DFT results

| compound | system | theory | remark | result |
|---|---|---|---|---|
| monolayer ZrS2 on a polar monolayer of CuBiP2S6 | √3×√3 on 1×1 cells, rotated by 30°, the polar layer strained to fit, as the polar layer's dipole switches from away from ZrS2 to toward it | HSE06-D3(BJ) on r2SCAN+rVV10 geometries | not checked against measurements | change in electrostatic potential difference (top vacuum minus bottom vacuum) 0.667 V |
| ML GaSe/ML Al2Se3 vdW heterostructure (Al2Se3 in the polar α-In2Se3 phase) | 1×1 on 1×1 cells, the polar layer strained to fit, as the polar layer's dipole switches from away from GaSe to toward it | optB86b-vdW | not checked against measurements | change in electrostatic potential difference (top vacuum minus bottom vacuum) 3.407 V; shift in CB offset, GaSe edge minus polar-layer edge -1.701 eV; change in the average electrostatic potential at the GaSe atoms relative to that at the polar-layer atoms 1.671 V |